DFT results

Q: What does r2SCAN give for an O atom (bonded to 2 Ga and 1 Zn; 2.68 Å from the defect) at interstitial H (charge -1; as a hydroxyl; nearest metals Ga at 2.3 Å, Ga at 2.4 Å, Ga at 2.7 Å, Zn at 2.7 Å and Zn at 2.7 Å) in glassy InGaZnO4 (remark: not checked against measurements; a learned potential made the glass; the structure isn't a minimum in HSE06; it may ionize in a larger cell; metals trap two of the electrons, and in HSE06 such forms are almost never as stable as charge +1; includes a lasting rearrangement of the glass; without the cell's charged background, about 0.2 eV higher per unit of positive charge; with the core hole its sign may differ)?
A: The initial-state oxygen 1s core-electron binding energy minus its mean value in the film without defects is 0.18 eV and the O 1s binding energy shift without final-state effects, relative to the same atom in the absence of the defect is 0.19 eV.

Task: estimate the r2SCAN result for an O atom (bonded to 2 In, 1 Ga and 1 Zn; 3.42 Å from the defect) at interstitial H (charge +1; as a hydroxyl; nearest metals Zn at 2.4 Å, Zn at 2.5 Å, Zn at 2.7 Å, Ga at 3.1 Å and Ga at 3.1 Å) in amorphous indium gallium zinc oxide with an atomic ratio of In:Ga:Zn = 1:2:1 (remark: not checked against measurements; a learned potential made the glass; without the cell's charged background, about 0.2 eV higher per unit of positive charge; with the core hole its sign may differ).
Answer: initial-state oxygen 1s core-electron binding energy minus its mean value in the film without defects 0.26 eV and O 1s binding energy shift without final-state effects, relative to the same atom in the absence of the defect -0.04 eV